Computed values

Crystal  Space group  Method  Result
CaSnSb  Cmcm  r2SCAN+rVV10  resistivity times mean free path along worst axis 17.4 ×10⁻¹⁶ Ω m²
Al$_2$VBr$_8$  No. 15  r2SCAN+U+rVV10 shifted to the HSE06 gap  refractive index at 589 nm (perpendicular to the bc plane) 1.83; refractive index at 589 nm (along b) 1.85; refractive index at 589 nm (along c) 1.87
MoCrAs$_2$  No. 44  r²SCAN  states at the Fermi level 0.33 per eV per atom
Zr4NbC4  I4/m  r²SCAN  colour CIELAB (L*) 72; colour CIELAB (a*) 3; colour CIELAB (b*) 5; colour CIELAB (C*) 5